First-principles data

## (101)-oriented scheelite-type YVO4 surface (I4_1/a, No. 88), 13.7 Å thin film
r²SCAN results
E_vac − E_CBM: 2.82 eV

## Sc2Ru3Al (Cmmm), (100) surface, 6.5 Å film
r²SCAN+SOC results
remark: doubtful: it includes the strain energy of another functional's geometry
surface energy σ: 2.19 J/m²

## (11-20)-oriented KNaHg2Br6 surface (R-3, No. 148), 7.1 Å thin film
r²SCAN+SOC results
remark: doubtful: it includes the strain energy of another functional's geometry
surface energy σ: 0.07 J/m²

## (110)-oriented Pd2Au8Ag surface (C2/m, No. 12), 7.8 Å thin film
HSE06 results
DOS within ~0.2 eV of E_F: 0.198 states/eV per atom